Simulation summary

TeI4 (I41/amd) / PBEsol / formation energy: -0.09 eV/atom; vs experimental value: TeI4 (phase not stated): formation enthalpy -35.9 kJ/mol (298.15 K, heat of solution)